Computed values

## Mg3BN3 (space group P63/mmc), Zn substituting for B, 1 in 8
DFT-PBE results
unit-cell parameter a: 3.563 angstrom
cell length c: 16.36 angstrom
average bond length at the dopant site (2 nearest neighbors): 1.793 angstrom
relative change in volume per atom: 1.324 %

## Ni2SiGe (space group Pmc21)
PET-OMat-S (machine-learned potential) results
vt (polycrystal): 2.845 km s⁻¹
Debye temperature from elastic constants: 405.0 K